When N on S's site in CuInHfS4 (Imma) (site 8h at 0 0.01 0.25) is calculated with DD-RSH-CAM, the ε(+/-) − E_v is 0.47 eV and the E_c − ε(+/-) is 1.19 eV.
When a sulfur self-interstitial (S_i) in monoclinic digallium trisulfide is calculated with HSE (remark: further charges may be stable), the ε(2+/0) − E_v is 0.53 eV, the E_c − ε(2+/0) is 2.41 eV, the ε(0/2-) − E_v is 2.33 eV and the E_c − ε(0/2-) is 0.62 eV.
We ran PBE0 on a pair made of tungsten incorporated on the indium sublattice and hydrogen in an interstitial position (W_In–H_i) in indium gallium zinc oxide (P2/m, monoclinic) (an ordered alloy) and found that its ε(3+/2+) − E_v is 2.80 eV.
When a pair made of aluminum incorporated on the boron sublattice and antisite nitrogen on the boron sublattice (Al_B–N_B) in hexagonal boron nitride is calculated with PBE0 (remark: some electrons of Al_B–N_B(-2) may be the host's own; the host may rearrange around Al_B–N_B(-2)), the ε(0/2-) − E_v is 5.25 eV.